initially clean buckled-dimer Si(100)-p(2×2) with 13.5 F atoms added per nm², one impact of a neutral 25 eV H atom, normal incidence (θ = 0°), target point 0.1 Å from the highest Si atom, passing 1.30 Å from F 0.8 Å above the top and 1.50 Å from F 0.6 Å above the top, slab held at 0 K, depth below the uppermost host atom (negative values above it) by r2SCAN molecular dynamics (remark: the pseudopotentials make the closest collision's repulsion too low; one trajectory, not a mean) => ΔE_pot at 0.1 fs -0.02 eV, ΔE_pot at 1 fs 0.01 eV, ΔE_pot at 2 fs 0.29 eV, ΔE_pot at 2.9 fs 1.55 eV, ΔE_pot at 4 fs 15.80 eV, ΔE_pot at 4.5 fs 24.22 eV